Calculated properties

interstitial H near the interface of amorphous ZrO2 on amorphous SiO2, 4.6 Å into the amorphous ZrO2 from interface 1, bonded to 1 O at charge +1, bonded to 3 Zr at charge -1 by TASK (remark: one site in one model; a metastable level in HSE06; the H stays a proton, with its electrons on the stack's own atoms; its depth differs with its charge; the same calculation in HSE06 missed its lab check) => transition level above valence band of amorphous ZrO2 (0/-1) 1.98 eV
a bilayer of WSSe (S-W-Se from the bottom) in AbA CaC stacking, sites lettered from the bottom, anions in capitals by LDA (remark: not checked against measurements) => energy relative to AbA BcB stacking 9.53 meV per unit cell, interlayer spacing between the facing atomic planes 3.041 Å, electrostatic potential step (vacuum above minus below) 1372.6 mV, interlayer shear mode of rigid layers 16.3 cm-1, interlayer breathing mode of rigid layers 27.0 cm-1
second transition state of attack by aqueous HF with H3O⁺ on the ZrO2 model cluster ZrF3-OZr(OH)3 (Zr–O cleavage pathway), 3 further explicit waters, etchant at 1 mol/L, its parts already together, a path on which the metal first binds the new group; at this point: 2 H transfers by B3LYP-D4/C-PCM => Zr-O distance (bond to the leaving group) 2.300 Å, magnitude of the imaginary frequency 683 cm-1
ZnInGaO4 (No. 160), rhodium replacing indium (RhIn) by DD-RSH-CAM => distance from the Rh atom to its nearest neighbour, O (charge 0) 2.07 Å, displacement of the Rh atom from the lattice site (charge 0) 0.01 Å
In-Ga-Zn oxide (amorphous, 3:1:1 metal atomic ratio), Zn atom (bonded to 3 O; to 4 O without the defect; 2.37 Å from the defect) at an O vacancy holding two H (charge 0; as two H on metals; the missing O was bonded to 2 In and 2 Zn; nearest metals Zn at 1.9 Å, In at 2.2 Å, Zn at 2.5 Å, In at 2.5 Å and Zn at 3.0 Å) by r2SCAN (remark: such values missed their lab check; a learned potential made the glass) => quadrupole coupling C_Q of ⁶⁷Zn 51.1 MHz, field-gradient asymmetry η 0.28
the gas-phase ligand exchange SiCl4 + SiH4 → SiHCl3 + SiH3Cl by CCSD(T)//ωB97X-D3(BJ) (remark: not checked against measurements) => activation enthalpy at 298 K (from separated reactants, singlet path) 196.2 kJ/mol
Ta-doped β-Ga2O3 (C2/m, 8.33% of Ga sites substituted, 3.2×10²¹ cm⁻³), neutral dopant in a periodic supercell, site coordinated by 6 O, undoped r2SCAN lattice parameters, without SOC by TASK on r2SCAN geometries (remark: the same calculation in HSE06 missed its lab check; dopant states pin the Fermi level, so the carrier count is an estimate) => optical effective mass along a (undoped host with as many electrons in rigid bands) 0.488 m_e, optical effective mass along b (undoped host with as many electrons in rigid bands) 0.459 m_e, optical effective mass normal to a and b (undoped host with as many electrons in rigid bands) 0.455 m_e
the Σ19 (331)[1-10] symmetric tilt grain boundary in rock-salt TiN by PBEsol (remark: not checked against measurements) => work of separation 3.06 J/m²
free-standing (101) slab of polar orthorhombic (Pca21) HfO2 with 8 cation layers, polar axis along c, each face with 3 extra O in peroxide form per 36 Å² surface cell by r2SCAN+rVV10 (remark: not checked against measurements; only metastable; rough) => energy of a triplet state above the singlet 3.3 eV
bond cleavage in isolated SiF(OH)2⁻ giving SiF(OH) + OH⁻ by ωB97M-V//ωB97X-D3(BJ) (remark: not checked against measurements) => dissociation energy at 0 K 3.26 eV
antiparallel bilayer of MoS2 midway between AbA BaB and AbA CbC stacking, sites labeled bottom to top, uppercase for anions and lowercase for cations by rev-vdW-DF2 (remark: not checked against measurements; sensitive to the choice of valence shells) => energy relative to AbA BaB stacking 21.21 meV per unit cell, interlayer spacing between the facing atomic planes 3.165 Å
α-cristobalite SiO2(101) with 4.9 single silanols per nm², Si atom (in SiH2; bonded to 2 H, and to O and Si of the surface) of reacted SiH2 (turned into H3OSi (with OH from the slab, on Si)), coverage 0.61 per nm² by r2SCAN on r2SCAN+rVV10 geometries (remark: other products may be lower) => Bader charge of Si (ground state) 2.34 e, Bader charge of Si (with the core hole, counting its charge) 1.29 e, adsorbate's gain of Bader electrons with the core hole (which overstates the charge transfer) 1.19
Si(OCH3)3(CH2CH2CH3) + cyclo-(OSiH2OSiH2) → Si(OCH3)2(CH2CH2CH3)(OSiH2OSiH2OCH3) transition state (gas phase), singlet path; second reactant: a molecular model of a siloxane ring of two Si; surface modeled: silica by ωB97X-D3(BJ) => magnitude of the imaginary frequency 65 cm-1, total Hirshfeld charge on the first reactant's atoms 0.09 e
electron-impact cracking of HfCl(OH)3 gas to Hf(OH)3⁺ + Cl + 2e⁻ by B2GP-PLYP-D3(BJ)//ωB97X-D3(BJ) (remark: not checked against measurements) => thermochemical threshold energy at 0 K 11.80 eV
the gas-phase reaction BiCl3 + H2O → BiCl2(OH) + HCl by CCSD(T)//PBE0-D3(BJ) (remark: not checked against measurements) => reaction enthalpy at 298 K 54.7 kJ/mol
monoclinic HfO2, space group P21/c, with Ti substituted on 37.5% of the cation sublattice, no applied stress, one SQS realization with cell contents Hf20Ti12O64 by PBEsol => mean static permittivity (at fixed strain) 24.0, lowest principal static permittivity (at fixed strain) 18.0, middle principal static permittivity (at fixed strain) 24.4, highest principal static permittivity (at fixed strain) 29.7
the gas-phase dissociative ionization e⁻ + SiMe2(OH) → SiMe(OH)⁺ + CH3 + 2 e⁻ by B2GP-PLYP-D3(BJ)//ωB97X-D3(BJ) (remark: not checked against measurements) => thermochemical threshold energy at 0 K 10.28 eV
amorphous Si3N4 with 4.3 NH2 and 4.3 NH per 100 Å² of surface, reaction BuNH2 → C4H11N* (in which the surface's N-Si bond parts; BuNH2 = butylamine), 1.16 nm² periodic slab, gas held at 10 Pa by transition-state theory on HSE06-D3(BJ)//r2SCAN+rVV10 (remark: r2SCAN+rVV10 missed its lab check on sticking probabilities; its edge-sharing tetrahedra may be unusually reactive; one patch of a glass that a learned potential made; other bonds change too; the slab has a lower form) => log10 of the reverse rate constant in s⁻¹ (250 °C) -1.1
amorphous In-Ga mixed oxide with a molar In-to-Ga ratio of 3:1, O atom (bonded to 4 In at 2.15 to 2.31 Å), pristine, quenched model 3 by HSE06 on r2SCAN geometries (remark: such values missed their lab check; a learned potential made the glass) => quadrupole coupling C_Q of ¹⁷O 2.46 MHz
As-doped 3C-SiC (F-43m) with 6.25% of the C sites substituted (3.0×10²¹ cm⁻³), neutral dopants in a periodic supercell, undoped r2SCAN lattice parameters, without SOC by LAK on r2SCAN geometries (remark: not checked against measurements) => number of free electrons per dopant 1
pyridine adsorbed on chlorinated rutile TiO2(110), with 2.6 terminal Cl and 2.6 bridging Cl per nm², molecularly adsorbed at 0.87 per nm² by rev-vdW-DF2//r2SCAN+rVV10 (remark: not checked against measurements; depends on the slab's thickness) => adsorption energy (negative if bound) -1.37 eV
gas-phase dissociation AlMe2(iBu) → AlMe(iBu) + CH3 by r2SCAN-D4//ωB97X-D3(BJ) (remark: not checked against measurements) => bond dissociation energy at 0 K 3.24 eV
otherwise Br-covered Si(001) with a (2×1) reconstruction, reaction Si2H6(g) → SiH3* + SiH3* (dissociative adsorption) at the two atoms of one dimer (bare Si and bare Si), 2.36 nm² supercell by transition-state theory on r2SCAN+rVV10 (remark: this method missed its lab check on barriers) => log10 of the rate of crossing the barrier in s⁻¹ (from the gas at 1 Torr, per free site, 400 °C) -0.2, log10 of the rate of crossing the barrier in s⁻¹ (from the gas at 1 Torr, per free site, 600 °C) 0.1, log10 of the rate of crossing the barrier in s⁻¹ (from the gas at 1 Torr, per free site, 800 °C) 0.4, log10 of the rate of crossing the barrier in s⁻¹ (from the gas at 1 Torr, per free site, 1000 °C) 0.6, log10 of the rate constant of crossing the barrier in s⁻¹ (from the adsorbed state, 400 °C) 6.9, log10 of the rate constant of crossing the barrier in s⁻¹ (from the adsorbed state, 600 °C) 8.1
Ta segregant at the Ti-terminated Mo(110)/TiN(111) coincidence interface, one impurity atom per 0.98 nm², near-coincidence match of 14:13 surface cells, in-plane rotation 0.8°, misfit accommodated by straining TiN 0.2% and -2.7% by r2SCAN (remark: not checked against measurements; an idealized interface, with no sites tried inside the TiN) => segregation energy from a substitutional site in bulk Mo (negative if bound) (most stable site) 0.08 eV
GaN (wurtzite), B content 4.17% of cation sites, uniform switching path through layered-hexagonal, (0001) film, ε_biax = +3%, one quasirandom Ga46B2N48 cell by HSE06 on r2SCAN+rVV10 geometries => calculated band gap (at the transition state) 2.97 eV
Pca2₁ ZrO2 with 12.5% Ti on the cation sites, (001) growth plane, -2% biaxial strain, disorder represented by a single quasi-random Zr28Ti4O64 supercell by r2SCAN (remark: not checked against measurements) => mean static permittivity (at fixed strain) 28.9, static permittivity normal to the film (at fixed strain) 33.4, mean optical permittivity 5.28, static permittivity along the long axis a (at fixed strain) 23.9, static permittivity along b (at fixed strain) 29.4, static permittivity along the polar axis c (at fixed strain) 33.4
Ni segregated at the Σ9 (221)[1-10] symmetric tilt grain boundary in fcc Rh, solute coverage of one atom per 0.87 nm² by RPBE (remark: the same calculation in r2SCAN missed its lab check) => segregation energy from a substitutional site in bulk Rh (negative if bound) (most stable site) -0.10 eV
amorphous Al2O3 with 7.2 F atoms/nm², surface Al atom (bonded to F and 4 O, and to Cl of the adsorbate; 1.8 Å below the adsorbate-free surface's top heavy atom) beside intact adsorbed SiH2Cl2, coverage = 0.90/nm2 by HSE06 ΔSCF on r2SCAN+rVV10 geometries (remark: its lab check passed, but had no case like this; one small patch, and a learned potential made the glass; the surface is metastable, as it has a lower form; its calibration, in a metal, may not carry over) => core-level Al 2p3/2 binding energy (from the vacuum level of the adsorbate-free surface, calibrated to one measured line) 81.91 eV
clean (0001) surface of ruthenium, etch step HCl(g) → Cl (on 3 Ru) + H (on 3 Ru) (HCl breaking its H-Cl bond), 1.01 nm² supercell by RPBE//r2SCAN+rVV10 (remark: not checked against measurements) => adsorption energy before reaction (negative if bound) 0.14 eV, reaction energy (from the separated reactants to the product) -1.54 eV
vacuum-separated ZrO2 (110) slab containing 6 cation planes and constructed from the tetragonal structure (space group P42/nmc), indexed in a 3.6 × 3.6 × 5.2 Å basis, double-sided H2O adsorption, 4 per side per 26 Å² cell by r2SCAN+rVV10 (remark: not checked against measurements) => surface stress along the cell's 5.08 Å edge (positive if tensile) -0.54 N/m, surface stress perpendicular to the cell's 5.08 Å edge (positive if tensile) 0.52 N/m, magnitude of the shear surface stress along the cell's 5.08 Å edge 0.01 N/m
H3PO4-induced Ti–N bond rupture in the oxidized titanium nitride surface model Ti(OH)3-NH2 under aqueous conditions, 1 M etchant, 3 more waters treated explicitly, bond from the metal to the incoming group forms first by LC-ωPBE-D3(BJ)/SMD//B3LYP-D4 (remark: this method missed its lab check; the change with temperature is unreliable; the metal has fewer neighbors than in many solids, so may react far more easily than its film; the metal may hold too few waters; ωB97M-V's barriers on metals are below measured ones) => log10 of the Eyring rate per bond in s⁻¹ (80 °C, 1 mol/L of etchant) 6.3, log10 of the Eyring rate per bond in s⁻¹ (160 °C, 1 mol/L of etchant) 7.8
AlH2(CH3O) on Al-terminated Al3Ta(110) by detailed balance with unit sticking on RPBE//rev-vdW-DF2 (remark: the same calculation in rev-vdW-DF2 missed its lab check on binding energies) => log10 of the desorption rate constant in s⁻¹ (200 °C) -1.1, log10 of the desorption rate constant in s⁻¹ (300 °C) 2.1, log10 of the desorption rate constant in s⁻¹ (400 °C) 4.4